Computed values

crystal & symmetry & case & functional & remark & average electron effective mass [m₀] \\
\hline
YHf2NbO8 & I-4m2 & - & PBEsol & - & 0.74 \\
RuAgF$_{6}$ & P$\bar{3}$1c, No. 163 & at a pressure of 5 GPa & PBEsol & - & 1.97 \\
CaGa$_{4}$O$_{7}$ & C2/c, No. 15 & uniaxially strained by +1.5% along [010] & PBEsol & - & 0.35 \\
La$_{2}$YScO$_{6}$ & P$\bar{6}$m2, No. 187 & - & SOGGA & - & 0.52 \\
CH$_{4}$ & I$\bar{4}$3m, No. 217 & - & TASK & - & 0.65 \\
KAg$_{2}$AuS$_{2}$ & C2/c, No. 15 & - & LDA & - & 0.37 \\
Sn$_{3}$Ge$_{3}$Cl$_{16}$ & P1, No. 1 & +4.5% strain along [100], no Poisson relaxation & HSE06 & - & 1.30 \\
TiCoP & F$\bar{4}$3m, No. 216 & - & LDA & - & 0.56 \\
Pb2SiS4 & Ama2 & - & AM05 & - & 0.85 \\
C$_{14}$H$_{24}$Ge$_{2}$ & C2/m, No. 12 & - & r²SCAN & doubtful & 2.56 \\
GaAl$_{5}$SbAs$_{5}$ & Pmm2, No. 25 & +4.5% shear deformation between [100] and [010] & PBEsol & doubtful & 0.19 \\
Cs$_{2}$Ca$_{2}$PAs & P4mm, No. 99 & - & LDA & - & 0.22 \\
Cu$_{4}$P$_{3}$S$_{4}$ & P$\bar{1}$, No. 2 & - & PBEsol & - & 0.63 \\
FrRb$_{2}$TaTe$_{4}$ & P$\bar{4}$2m, No. 111 & ordered P222 structure with 67% unlike-atom pairs & optPBE-vdW & - & 0.79 \\
CdInGaGeN$_{4}$ & I$\bar{4}$, No. 82 & -3% strain along [100], no Poisson relaxation & PBEsol & - & 0.10 \\
LiHg2GaTe4 & I-42m & - & PBEsol & - & 0.06 \\
Hf$_{4}$SnS$_{5}$Se$_{5}$ & P3m1, No. 156 & - & r²SCAN+D3(BJ) & - & 0.52 \\
Na2H16SO12 & P-1 & +0.75% biaxial strain in the (001) plane & rVV10 & - & 0.51 \\
Al$_{3}$Sc$_{2}$In$_{2}$N$_{7}$ & I4/mmm, No. 139 & biaxial ε$_{∥}$ = -1.5%, (001) plane & r²SCAN & - & 0.32 \\
9R-BaGeO$_{3}$ & - & - & TASK & - & 0.38 \\
CdMnS$_{2}$ & Cm, No. 8 & - & PBEsol & - & 0.26 \\
ZnSiO$_{3}$ & R32, No. 155 & biaxial ε$_{∥}$ = -1%, (0001) plane & PBEsol & - & 0.32 \\
MgAg$_{2}$TiSe$_{4}$ & I$\bar{4}$, No. 82 & - & r²SCAN+D3(BJ) & doubtful & 1.10 \\
Ba$_{3}$P$_{2}$O$_{2}$S$_{6}$ & P$\bar{3}$m1, No. 164 & - & r²SCAN & - & 0.54 \\